Compound & Case & Functional & Remark & Result \\
\hline
SiO2(101) (α-cristobalite, 4.9 single silanols/nm²) & band of the Si-O stretch of OH bonded to Si (mixed with the bend of OH bonded to Si; motion of the slab's own bonds; 7 modes per cell) at the reacting site before the step O-SiMe3* + BCl3 → O-BCl2* + SiMe3Cl (earlier: SiMe3(NMe2) binds at O-H and loses NMe2 as HNMe2), in-plane cell area of 1.6 nm² & r2SCAN+rVV10 & - & bond length averaged over the stretching bonds 1.631 Å; Cartesian IFC between the bonded atoms in the bond direction 26.2 eV/Å²; fraction of the band's vibrational character from the assigned motion 58 % \\
amorphous InGaZnO4 with 6.9 OH per nm² & band of the O-H stretch of weakly hydrogen-bonded OH bonded to Ga (one mode per cell) at the reacting site before the step O-SiH2(NHtBu)* + H2O → O-SiH2(OH)* + tBuNH2 (earlier: SiH2(NHtBu)2 binds at O-H and loses NHtBu as tBuNH2), 1.2 nm² cell & r2SCAN+rVV10 & one small patch, and a learned potential made the glass & bond length averaged over the stretching bonds 0.961 Å; Cartesian IFC between the bonded atoms in the bond direction 50.0 eV/Å²; H···C hydrogen bond distance 2.43 Å \\